{"formula": "monoclinic HfO2", "case": "S–N defect pair (S_O–N_i), defect charge -3, O site with CN = 3, host d(O–Hf) = 2.04–2.14 Å", "xc": "r2SCAN", "remark": "such values missed their lab check", "defect-induced change in the 1s binding energy of one oxygen atom 4.1 Å from the center of the defect (initial-state model, relative to the perfect crystal) [eV]": -0.74, "defect-induced change in the 1s binding energy of one oxygen atom 4.2 Å from the center of the defect (initial-state model, relative to the perfect crystal) [eV]": -0.91, "defect-induced change in the 1s binding energy of one oxygen atom 4.8 Å from the center of the defect (initial-state model, relative to the perfect crystal) [eV]": -0.60, "defect-induced change in the 1s binding energy of one oxygen atom 5.2 Å from the center of the defect (initial-state model, relative to the perfect crystal) [eV]": -1.11}
{"formula": "alpha-Al2O3", "case": "vacancy–H defect pair (V_O–H_i), in the q = -3 charge state", "xc": "r2SCAN", "remark": "such values missed their lab check", "O 1s binding energy shift from the defect-free crystal in the initial-state approximation, for one atom 2.5 Å from the defect centre (lower value of 2 site types at this distance) [eV]": -1.84, "initial-state O 1s core-level shift (CLS, binding-energy scale) from pristine bulk for one atom in the shell 2.5 Å from the defect center, higher in value of the shell's 2 site classes [eV]": -1.10, "O 1s binding energy shift from the defect-free crystal in the initial-state approximation, for one atom 2.6 Å from the defect centre (lower value of 2 site types at this distance) [eV]": -1.39, "initial-state O 1s core-level shift (CLS, binding-energy scale) from pristine bulk for one atom in the shell 2.6 Å from the defect center, higher in value of the shell's 2 site classes [eV]": -1.02, "O 1s binding energy shift from the defect-free crystal in the initial-state approximation, for one atom 2.7 Å from the defect centre (lower value of 2 site types at this distance) [eV]": -1.16, "O 1s BE(defective) − BE(pristine), initial state only, 2-atom mean for the higher-valued of 2 kinds of site at 2.7 Å from the defect centre [eV]": -1.00}
{"formula": "HfO4Zr", "sg": "Pc, no. 7", "case": "Al–vacancy defect pair (Al_Hf–V_O), polar o-phase, (001) planes stacked Hf/Zr/Hf/Zr, q = +1, O site with 2 × d(Hf–O) of 2.04–2.13 Å and 1 × d(Zr–O) of 2.17 Å", "xc": "r2SCAN", "remark": "such values missed their lab check", "defect-induced change in the 1s binding energy of one oxygen atom 1.8 Å from the center of the defect (initial-state model, relative to the perfect crystal) [eV]": 0.38, "defect-induced change in the 1s binding energy of one oxygen atom 2.2 Å from the center of the defect (initial-state model, relative to the perfect crystal) [eV]": -0.04, "defect-induced change in the 1s binding energy of one oxygen atom 2.3 Å from the center of the defect (initial-state model, relative to the perfect crystal) [eV]": -0.06, "O 1s binding energy shift from the defect-free crystal in the initial-state approximation, for one atom 2.6 Å from the defect centre (lower value of 2 site types at this distance) [eV]": -0.35, "initial-state O 1s core-level shift (CLS, binding-energy scale) from pristine bulk for one atom in the shell 2.6 Å from the defect center, higher in value of the shell's 2 site classes [eV]": -0.11, "defect-induced change in the 1s binding energy of one oxygen atom 2.8 Å from the center of the defect (initial-state model, relative to the perfect crystal) [eV]": 0.35}
{"formula": "monoclinic ZrO2", "sg": "P21/c", "case": "interstitial O, charge +2", "xc": "r2SCAN", "remark": "such values missed their lab check", "defect-induced change in the 1s binding energy of one oxygen atom 4.1 Å from the center of the defect (initial-state model, relative to the perfect crystal) [eV]": 0.54}
{"formula": "alpha-quartz SiO2", "sg": "P3221", "case": "As on Si's site next to F on O's site, charge -2", "xc": "r2SCAN", "remark": "such values missed their lab check", "initial-state O 1s core-level binding energy shift relative to the pristine crystal for an atom 3.8 Å from the defect center (2nd highest value among 3 inequivalent site types at that distance) [eV]": -1.94, "O 1s binding energy shift from the defect-free crystal in the initial-state approximation, for one atom 3.8 Å from the defect centre (highest value of 3 site types at this distance) [eV]": -1.18, "defect-induced change in the 1s binding energy of one oxygen atom 4.0 Å from the center of the defect (initial-state model, relative to the perfect crystal) [eV]": -2.23, "defect-induced change in the 1s binding energy of one oxygen atom 4.5 Å from the center of the defect (initial-state model, relative to the perfect crystal) [eV]": -2.38, "defect-induced change in the 1s binding energy of one oxygen atom 4.6 Å from the center of the defect (initial-state model, relative to the perfect crystal) [eV]": -1.91, "defect-induced change in the 1s binding energy of one oxygen atom 5.7 Å from the center of the defect (initial-state model, relative to the perfect crystal) [eV]": -2.30}
{"formula": "bixbyite In2O3", "sg": "Ia-3, no. 206", "case": "Al–N defect pair (Al_In–N_O), defect charge +1, In site with CN = 6, host d(In–O) = 2.13–2.23 Å", "xc": "r2SCAN", "remark": "such values missed their lab check", "defect-induced change in the 1s binding energy of one oxygen atom 3.9 Å from the center of the defect (initial-state model, relative to the perfect crystal) [eV]": 0.17, "defect-induced change in the 1s binding energy of one oxygen atom 4.4 Å from the center of the defect (initial-state model, relative to the perfect crystal) [eV]": 0.66, "defect-induced change in the 1s binding energy of one oxygen atom 4.6 Å from the center of the defect (initial-state model, relative to the perfect crystal) [eV]": 0.57}
{"formula": "beta-Ga2O3", "sg": "C2/m", "case": "Mg on Ga's site next to a vacancy of O, charge +1, on the O site with 4 Ga at 1.87 to 2.08 Å and the Ga site with 6 O at 1.94 to 2.08 Å", "xc": "r2SCAN", "remark": "such values missed their lab check", "defect-induced change in the 1s binding energy of one oxygen atom 5.5 Å from the center of the defect (initial-state model, relative to the perfect crystal) [eV]": 1.06}